crystal, system, functional, remark, nuclear quadrupole interaction constant C_Q(¹¹⁵In) [MHz]
a-InGaZnO4 at a low density of 5.24 g/cm³, "In atom (bonded to 5 O at 2.05 to 2.24 Å), defect-free quenched configuration #8", r2SCAN with semicore states, "such values missed their lab check, which had only other elements; a learned potential made the glass", 154
"amorphous mixed oxide of indium, gallium and zinc in the atomic proportions 2:1:1", "In atom (bonded to 5 O; to 6 O without the defect; 2.60 Å from the defect) at interstitial H (charge -1; as H on metal; nearest metals Zn at 1.7 Å, In at 1.9 Å, In at 2.6 Å, Zn at 2.7 Å and In at 3.0 Å)", LAK on r2SCAN geometries, "such values missed their lab check, which had only other elements; a learned potential made the glass; usually not the lowest form at this charge", -257